Computed values

formula, case, theory, remark, result
reaction HCOOH* → HCO* + OH* on Ir(111) precovered with 1.9 hfac per nm², "1.61 nm² cell, hfac: hexafluoroacetylacetonate", RPBE//rev-vdW-DF2, "the reactant is unbound in this method, so this means little", "ETS − EIS, with the adsorbed reactant as initial state 1.17 eV"
polar orthorhombic (Pca21) ZrO2 with Ce on 12.5% of the cation sites, "(001) film at 0% biaxial strain, one quasi-random Zr28Ce4O64 cell, lowest unconstrained path found for polarization reversal in 32 formula units", r2SCAN+rVV10, -, V‡ per cation site 34.88 Å3; theoretical energy band gap (at the transition state) 2.5 eV
Si(100)-(2×1):H with one H bonded to each Si of every dimer, "band of the bend of CH bonded to two C (the 5th highest in wavenumber of 7 such; 2 modes per cell) at the reacting site after the step Si-H* + CoCp2 → Si-C5H5* + CoH(C5H5), simulation cell of 1.2 nm²", rev-vdW-DF2, not checked against measurements; the product may have lower forms, IR intensity per cell from the dynamic dipole normal to the surface 4.2 km/mol
LaAlO₃ (amorphous), "reaction Al-O + H2O → Al-OH + H-O of one molecule with one Al-O bond, attack on Al with 4 O ligands, at one bond of length 1.71 Å selected for a low TS, leaving O attached to 1 Al and 2 La at 128° and 130° relative to the bond", transition-state theory on r2SCAN+rVV10, "not checked against measurements; a learned potential made the glass; other bonds change too; may be several orders of magnitude too high; the search is unsure in glasses with a metal; rough, as the saddle's unstable mode wasn't resolved; the attacked bond doesn't fully break; includes a lasting rearrangement of the glass; no tunnelling or back reaction", reaction rate per bond at 25 °C in equilibrium with a gas reservoir at 1 bar (log10 of the value in s⁻¹) 3.1